Computed values

At the r2SCAN+rVV10 level, AsH3 adsorbed on H/Si(100)-(2×1) at one H per dimer atom (1.18 nm² supercell) shows a shortest distance from the molecule's As to the surface's H of 2.92 Å.